{"compound": "perovskite PdLaO3", "method": "DFT-r2SCAN", "interband contribution to ε2 at 3 eV": 4.8, "interband contribution to ε2 at 5 eV": 2.4}
{"compound": "Au2CuAl", "space_group": "Cm", "method": "DFT-r2SCAN", "interband contribution to ε2 at 0.5 eV": 31, "interband contribution to ε2 at 0.75 eV": 27, "interband contribution to ε2 at 1 eV": 25, "interband contribution to ε2 at 1.25 eV": 24, "interband contribution to ε2 at 1.5 eV": 24, "interband contribution to ε2 at 2 eV": 13}
{"compound": "cubic Laves phase Ir2Sc", "method": "DFT-r2SCAN", "interband contribution to ε2 at 0.5 eV": 79, "interband contribution to ε2 at 0.75 eV": 81, "interband contribution to ε2 at 1 eV": 66, "interband contribution to ε2 at 1.25 eV": 49, "interband contribution to ε2 at 1.5 eV": 41, "interband contribution to ε2 at 2 eV": 54}
{"compound": "orthorhombic Ga6Ru5Mg", "space_group": "Immm", "method": "DFT-r2SCAN", "interband contribution to ε2 at 3 eV": 12, "interband contribution to ε2 at 5 eV": 8.0}
{"compound": "cubic Zn4ScY", "space_group": "F-43m", "method": "DFT-r2SCAN", "interband contribution to ε2 at 0.5 eV": 79, "interband contribution to ε2 at 0.75 eV": 74, "interband contribution to ε2 at 1 eV": 43, "interband contribution to ε2 at 1.25 eV": 28, "interband contribution to ε2 at 1.5 eV": 24, "interband contribution to ε2 at 2 eV": 13}
{"compound": "tetragonal AuRu2Y5", "space_group": "I4/mcm", "method": "DFT-r2SCAN", "interband contribution to ε2 at 3 eV": 12, "interband contribution to ε2 at 5 eV": 5.5}
{"compound": "tetragonal InZnAu6", "space_group": "P4/mmm", "method": "DFT-r2SCAN", "interband contribution to ε2 at 3 eV": 8.6, "interband contribution to ε2 at 5 eV": 4.9}
{"compound": "CsVSe3", "space_group": "C2221", "method": "r²SCAN+rVV10", "interband contribution to ε2 at 0.5 eV": 4.4, "interband contribution to ε2 at 0.75 eV": 1.9, "interband contribution to ε2 at 1 eV": 3.3, "interband contribution to ε2 at 1.25 eV": 4.3, "interband contribution to ε2 at 1.5 eV": 11, "interband contribution to ε2 at 2 eV": 8.2}